Calculated properties

Task: estimate the HSE06 result for Cr(Ga) in zinc-blende gallium phosphide (space group F4̄3m) (charge -2, spin 5/2, about Td symmetry, nucleus: P with 4 Ga at 2.35 to 2.36 Å, 9.74 Å from the atom with the most spin, mean of 12 alike) (remark: the isotropic part lacks core polarization).
Answer: ³¹P principal hyperfine coupling constant (smallest in magnitude) 1.44 MHz, median-magnitude eigenvalue of A(³¹P) 1.48 MHz and largest-magnitude principal value of the ³¹P hyperfine tensor 1.72 MHz